DFT results

formula	system	method	remark	result
gas-phase dissociation ZrCl3(Me-amd) → ZrCl2(Me-amd) + Cl	Me-amd: N,N'-dimethylacetamidinato	ωB97M-V//ωB97X-D3(BJ)	not checked against measurements	bond dissociation energy at 0 K 4.74 eV
gas-phase reaction ReH(CO)5 → Re(CO)5 + H	-	ωB97M(2)//PBE0-D3(BJ)	not checked against measurements	BDE at 298 K 317.4 kJ mol⁻¹
O vacancy in amorphous In–Ga–Zn–O with a cation ratio In:Ga:Zn of 5:1:6	-	DD-PBE0	a learned potential made the glass; not checked against measurements	SD across samples of the long-range migration barrier (from the deepest site), charge +2 0.19 eV
cyclo[CH(CH2CH3)CH2CH2CH2CH2] adsorbed on Al/Co-terminated CoAl(110)	-	rev-vdW-DF2	-	largest C-C bond length inside the adsorbate 1.55 Å; carbon–hydrogen bond length in the adsorbate 1.14 Å